Simulation summary

w-Zn$_{0.67}$Mg$_{0.33}$O with 8.33% S on the anion sublattice (zero pressure, single Zn$_{32}$Mg$_{16}$O$_{44}$S$_{4}$ SQS realization, uniform (no nucleation or domain walls) switching through the layered hexagonal structure) was studied in r2SCAN+rVV10, where its volume per cation site (at the transition state) equals 23.47 Å³, its c/a ratio (at the transition state) equals 1.293 and its calculated band gap (at the transition state) equals 2.0 eV.

Within r2SCAN+rVV10, Ce-doped polar orthorhombic ZrO$_{2}$ (Pca2₁) with Ce on 6.25% of cation sites (film constrained in plane to the (001) net of the polar phase, biaxially strained by +2%, own lowest-energy orientation, alloy modeled by one Zr$_{30}$Ce$_{2}$O$_{64}$ SQS) is found to have a volume per cation site of 35.17 Å³ and a mean in-plane stress (positive if tensile) of 6.0 GPa.

AlN in the flat-layer P6_3/mmc-type hexagonal structure (planarity imposed), 8.33% of cation sites occupied by Y (+3% biaxial strain relative to the wurtzite phase's (0001) plane, one Al$_{44}$Y$_{4}$N$_{48}$ SQS cell) was studied in r2SCAN+rVV10, where its volume per cation site equals 20.07 Å³, its c/a ratio equals 1.336 and its mean in-plane stress (positive if tensile) equals -12.3 GPa.

Within r2SCAN+rVV10, a zb-AlN supercell whose cation sublattice is 4.17% zinc and whose anion sublattice is 4.17% oxygen (no applied stress, one SQS realization with cell contents Al$_{46}$Zn$_{2}$N$_{46}$O$_{2}$) is found to have a volume per cation site of 20.89 Å³.

Se-substituted polar orthorhombic HfO$_{2}$ (Pca2_1) with Se on 3.12% of the anion sites (zero stress, Hf$_{32}$O$_{62}$Se$_{2}$ supercell, homogeneous polarization switching via the tetragonal phase) was studied in r2SCAN+rVV10 (remark: the tetragonal structure is distorted), where its volume per cation site (at the transition state) equals 34.67 Å³ and its calculated band gap (at the transition state) equals 2.4 eV.

Within r2SCAN+rVV10, Mg-Si co-doped wurtzite AlN with 8.33% Mg and 8.33% Si on the cation sites ((0001) epitaxial film, biaxial strain of +1%, alloy modelled by one Al$_{40}$Mg$_{4}$Si$_{4}$N$_{48}$ SQS, spatially uniform P reversal passing through hexagonal BN-like layers) is found to have a volume per cation site (at the transition state) of 18.56 Å³, a c/a ratio (at the transition state) of 1.384 and a calculated band gap (at the transition state) of 3.8 eV.

Within r2SCAN+rVV10, polar orthorhombic (Pca21) HfO2 with Sc on 3.12% of the cation sites and V on 3.12% of the cation sites (stress-free, one quasi-random Hf30ScVO64 cell, uniform polarization reversal with oxygen crossing the cation planes, through Pbcm) is found to have a volume per cation site (at the transition state) of 32.12 Å³ and a calculated band gap (at the transition state) of 2.0 eV.

Within r2SCAN+rVV10, ZnO in the flat-layer P6_3/mmc-type hexagonal structure (planarity imposed), 25% of cation sites occupied by Be (+3% biaxial strain relative to the wurtzite phase's (0001) plane, one Zn$_{36}$Be$_{12}$O$_{48}$ SQS cell) is found to have a volume per cation site of 20.61 Å³, a c/a ratio of 1.478 and a mean in-plane stress (positive if tensile) of -1.5 GPa.

Within r2SCAN+rVV10, polar orthorhombic (Pca21) ZrO$_{2}$ with Nd on 6.25% of the cation sites and compensating vacancies on 1.56% of the O sites ((111) layer, -2% biaxial strain, one quasi-random Zr$_{30}$Nd$_{2}$O$_{63}$ structure, lowest polarization-inversion path found with no constraint on the path, 32 formula units) (remark: 4f levels left out) is found to have a volume per cation site (at the transition state) of 33.95 Å³ and a calculated band gap (at the transition state) of 3.9 eV.

Within r2SCAN+rVV10, polar orthorhombic (Pca21) HfO$_{2}$ with Nd on 6.25% of the cation sites and compensating vacancies on 1.56% of the O sites ((111) film, -2% biaxial strain, Hf$_{30}$Nd$_{2}$O$_{63}$ SQS cell, homogeneous polarization switching via Pbcm with O crossing the cation planes) (remark: 4f levels left out) is found to have a volume per cation site (at the transition state) of 32.44 Å³ and a calculated band gap (at the transition state) of 3.8 eV.

Within r2SCAN+rVV10, Sc,V-codoped polar orthorhombic HfO$_{2}$ (Pca2₁) with 6.25% Sc and 6.25% V on the cation sites (zero stress, single Hf$_{28}$Sc$_{2}$V$_{2}$O$_{64}$ SQS, homogeneous polarization switching via the tetragonal phase) (remark: the tetragonal structure is distorted) is found to have a volume per cation site (at the transition state) of 33.24 Å³ and a calculated band gap (at the transition state) of 2.4 eV.

Within r2SCAN+rVV10, polar orthorhombic (space group No. 29) HfO$_{2}$ with Ca on 3.12% of cation sites, compensating V_O on 1.56% and uncompensated V_O on 3.12% of O sites (no applied stress, one SQS realization with cell contents Hf$_{31}$CaO$_{61}$) is found to have a volume per cation site of 33.13 Å³ and a mean polar displacement of the anions from their fluorite sites of 0.281 Å.

Within r2SCAN+rVV10, La,Nb-codoped polar orthorhombic HfO$_{2}$ (Pca2₁) with 6.25% La and 6.25% Nb on the cation sites ((001) layer, -2% biaxial strain, one quasi-random Hf$_{28}$La$_{2}$Nb$_{2}$O$_{64}$ structure, lowest polarization-inversion path found with no constraint on the path, 32 formula units) is found to have a volume per cation site (at the transition state) of 33.04 Å³ and a calculated band gap (at the transition state) of 3.4 eV.

Within r2SCAN+rVV10, polar orthorhombic (Pca21) Hf$_{0.25}$Zr$_{0.75}$O$_{2}$ with Gd on 6.25% of the cation sites and compensating vacancies on 1.56% of the O sites (no applied stress, one SQS realization with cell contents Zr$_{23}$Hf$_{7}$Gd$_{2}$O$_{63}$) is found to have a volume per cation site of 34.15 Å³ and a mean polar displacement of the anions from their fluorite sites of 0.274 Å.

Si/C co-substituted wurtzite AlN (8.33% of cation sites Si, 8.33% of anion sites C) (zero pressure, single Al$_{44}$Si$_{4}$C$_{4}$N$_{44}$ SQS realization, uniform (no nucleation or domain walls) switching through the layered hexagonal structure) was studied in r2SCAN+rVV10, where its volume per cation site (at the transition state) equals 19.49 Å³, its c/a ratio (at the transition state) equals 1.284 and its calculated band gap (at the transition state) equals 3.7 eV.

Within r2SCAN+rVV10, tetragonal (P42/nmc) ZrO$_{2}$:Y,H with Y at a cation-site fraction of 6.25% and H at an anion-site fraction of 3.12% (no applied stress, one SQS realization with cell contents Zr$_{30}$Y$_{2}$O$_{62}$H$_{2}$) is found to have a volume per cation site of 33.74 Å³.

Within r2SCAN+rVV10, La,Ta co-doped antipolar orthorhombic Pbca Hf$_{0.5}$Zr$_{0.5}$O$_{2}$ with 6.25% La and 6.25% Ta on the cation sites (film constrained in plane to the (001) net of the polar phase, biaxially strained by 0%, own lowest-energy orientation, alloy modeled by one Hf$_{14}$Zr$_{14}$La$_{2}$Ta$_{2}$O$_{64}$ SQS) is found to have a volume per cation site of 33.81 Å³ and a mean in-plane stress (positive if tensile) of -0.2 GPa.

Within r2SCAN+rVV10, NaCl-type ZnO with 25% Li and 25% In substitution on the cation sublattice (no applied stress, one SQS realization with cell contents Zn$_{24}$Li$_{12}$In$_{12}$O$_{48}$) is found to have a volume per cation site of 20.33 Å³.

polar orthorhombic (Pca21) ZrO2 with In on 6.25% of the cation sites and compensating vacancies on 1.56% of the O sites ((111) film at 0% biaxial strain, one quasi-random Zr30In2O63 cell, uniform polarization reversal through the tetragonal structure) was studied in r2SCAN+rVV10, where its volume per cation site (at the transition state) equals 34.00 Å³ and its calculated band gap (at the transition state) equals 3.9 eV.

Within r2SCAN+rVV10, wurtzite-structure GaN with 33.3% of its cation sites occupied by Lu ((0001) epitaxial film, biaxial strain of -2%, alloy modelled by one Ga$_{32}$Lu$_{16}$N$_{48}$ SQS, spatially uniform P reversal passing through hexagonal BN-like layers) is found to have a volume per cation site (at the transition state) of 25.31 Å³, a c/a ratio (at the transition state) of 1.640 and a calculated band gap (at the transition state) of 2.0 eV.

Within r2SCAN+rVV10, La,P-codoped polar orthorhombic HfO$_{2}$ (Pca2₁) with 6.25% La and 6.25% P on the cation sites (no applied stress, one quasirandom Hf$_{28}$La$_{2}$P$_{2}$O$_{64}$ supercell, lowest-energy route found for polarity inversion of 32 f.u., path unconstrained) (remark: the polar phase is strongly distorted) is found to have a volume per cation site (at the transition state) of 34.15 Å³ and a calculated band gap (at the transition state) of 4.5 eV.

Zn-Si co-doped wurtzite AlN with 16.7% Zn and 16.7% Si on the cation sites ((0001) layer, -3% biaxial strain, one quasi-random Al$_{32}$Zn$_{8}$Si$_{8}$N$_{48}$ structure, lowest polarization-inversion path found with no constraint on the path, 48 formula units) was studied in r2SCAN+rVV10, where its volume per cation site (at the transition state) equals 20.35 Å³, its c/a ratio (at the transition state) equals 1.732 and its calculated band gap (at the transition state) equals 2.9 eV.

Within r2SCAN+rVV10, NaCl-type GaN with 16.7% Be and 16.7% Hf substitution on the cation sublattice (no applied stress, one SQS realization with cell contents Ga$_{32}$Be$_{8}$Hf$_{8}$N$_{48}$) is found to have a volume per cation site of 19.59 Å³.

Within r2SCAN+rVV10, vacancy-compensated Ga-doped zinc-blende ZnO (Ga on 8.33% and vacancies on 4.17% of cation sites) (no applied stress, one SQS realization with cell contents Zn$_{42}$Ga$_{4}$O$_{48}$) is found to have a volume per cation site of 23.30 Å³.